Calculated properties

Calculations on orthorhombic Ga2Al2P3As in Fmm2 with DFT-PBEsol yield a direction-averaged optical dielectric constant of 9.893 and a static refractive index n(0) averaged over directions of 3.145. Calculations on orthorhombic SrZnO2 in Pnma with r2SCAN+D4 yield a direction-averaged optical dielectric constant of 3.879 and a static refractive index n(0) averaged over directions of 1.970. Calculations on cubic BaZrO3 in Pm-3m with DFT-PBEsol yield a direction-averaged optical dielectric constant of 4.933, a static refractive index n(0) averaged over directions of 2.221 and an optical anisotropy Δn (ne − no) of 0.000. Experiment gives BaZrO3 (Pm-3m) an electronic permittivity of 4. With DFT-r2SCAN, we obtain for Li2TeS in Cm (remark: doubtful) a direction-averaged optical dielectric constant of 7.070 and a static refractive index n(0) averaged over directions of 2.659. With DFT-PBEsol, we obtain for rhombohedral Rb3LuBr6 in R-3 a direction-averaged optical dielectric constant of 2.799, a static refractive index n(0) averaged over directions of 1.673 and an optical anisotropy Δn (ne − no) of 0.017. Calculations on tetragonal KAuC2 in P4/mmm with DFT-r2SCAN yield a direction-averaged optical dielectric constant of 3.953, a static refractive index n(0) averaged over directions of 1.988 and an optical anisotropy Δn (ne − no) of 0.858. Calculations on monoclinic GaAlSTe2 in Cc with DFT-r2SCAN yield a direction-averaged optical dielectric constant of 6.742 and a static refractive index n(0) averaged over directions of 2.597. Calculations on triclinic CsLiTeBrCl5 in P1 with DFT-r2SCAN yield a direction-averaged optical dielectric constant of 2.974 and a static refractive index n(0) averaged over directions of 1.724. With DFT-PBEsol, we obtain for rhombohedral Zn2AlBiO6 in R3 (remark: doubtful) a direction-averaged optical dielectric constant of 5.770 and a static refractive index n(0) averaged over directions of 2.402. Calculations on trigonal MgCd2HgS4 in P3m1 with DFT-PBEsol (remark: doubtful) yield a direction-averaged optical dielectric constant of 6.592, a lattice thermal conductivity (κxx + κyy + κzz)/3 at 300 K of 4.253 W/mK, a phonon thermal conductivity κph in the plane normal to c at 300 K of 5.362 W/mK, a Tr(κL)/3 at 300 K with zero isotopic mass variance of 4.367 W/mK and a static refractive index n(0) averaged over directions of 2.567. Calculations on tetragonal Al4PAs2Sb in I-4 with DFT-PBEsol (remark: doubtful) yield a direction-averaged optical dielectric constant of 10.00, a lattice thermal conductivity (κxx + κyy + κzz)/3 at 300 K of 28.53 W/mK, a phonon thermal conductivity κph in the plane normal to c at 300 K of 29.92 W/mK, a phonon thermal conductivity along the c-axis at 300 K of 25.76 W/mK, a Tr(κL)/3 at 300 K with zero isotopic mass variance of 28.92 W/mK and a static refractive index n(0) averaged over directions of 3.163. Calculations on monoclinic LiCu2VSeS3 in Cm with DFT-PBEsol (remark: doubtful) yield a direction-averaged optical dielectric constant of 5.990 and a static refractive index n(0) averaged over directions of 2.447.